Calculated properties

A nanosheet of ordered MoSe₀.₅Te₁.₅ (uniaxially strained by -0.5% along a shortest lattice vector) was studied in PET-OMAD-S (machine-learned potential), where its energy relative to the unstrained cell equals 0.202 meV/atom and its uniaxial stress, positive in tension equals -0.417 N/m.
K6ZnS4 in P63mc (+0.75% uniaxial strain along [11-20]) was studied in PBE, where its energy relative to the unstrained cell equals 0.173 meV/atom and its uniaxial stress, positive in tension equals 0.244 GPa.